Calculated properties

formula, symmetry, case, theory, remark, result
Fe2GaTi3, "P4/mmm, No. 123", -, HSE06, doubtful: it includes the strain energy of another functional's geometry, enthalpy of formation -0.08 eV atom⁻¹
InTi4, -, "(010) surface slab, ~8 Å thick ({001} of the parent tetragonal lattice), outermost In replaced by Tl", HSE12, -, magnetic moment per atom 0.58 Bohr magnetons per atom